Simulation summary

Crystal	Space group	Functional	Result
AlTa2O6	P42/mnm	DFT-HSE06	theoretical band-gap energy 1.48 eV
gamma-tantalum oxide nitride	-	a fit to the RPA's screening (on r²SCAN's bands)	screening parameter μ 1.33 Å⁻¹